Simulation summary

cubic Ir$_3$Fe(110) in Pm-3m, cubic; DFT-r2SCAN; surface energy 2.7 J/m²
orthorhombic IrTh$_3$H$_4$O$_4$(100) in Amm2, orthorhombic; DFT-r2SCAN; surface energy 0.7 J/m²
Mg2Sc3ZrON5 in Pm, (101) surface; DFT-r2SCAN; surface energy 1.2 J/m²
monoclinic VTiCa$_2$N$_4$(012) in P2$_1$/m, monoclinic; DFT-r2SCAN; surface energy 1.2 J/m²
NiMnAl2O6 in R3, (11-23) surface; DFT-r2SCAN; surface energy 1.8 J/m²
hexagonal Zr$_5$Sc$_4$S$_9$(10-11) in P-6m2, hexagonal; r2SCAN+rVV10; surface energy 1.6 J/m²
orthorhombic Au$_3$CuCs$_4$Ge$_4$S$_{16}$(001) in Cmmm, orthorhombic; DFT-r2SCAN (remark: may be polar); surface energy 0.3 J/m²
monoclinic manganese thiocyanate(110) in C2/m, monoclinic; r2SCAN+rVV10; surface energy 0.2 J/m²